Simulation summary

We ran PBEsol on CaO6Br2 (C2/c) and found that its m_h* (harmonic average over directions) is 1.906 mₑ, its VRH shear modulus G is 15.03 GPa, its VRH Young's modulus is 39.01 GPa, its Poisson's ratio (Voigt–Reuss–Hill average) is 0.298 and its longitudinal wave speed c_L in a polycrystal is 3.771 km s⁻¹.
We ran MVS on OsO4 (I-42m) (at 2 GPa) (remark: doubtful) and found that its m_h* (harmonic average over directions) is 4.407 mₑ.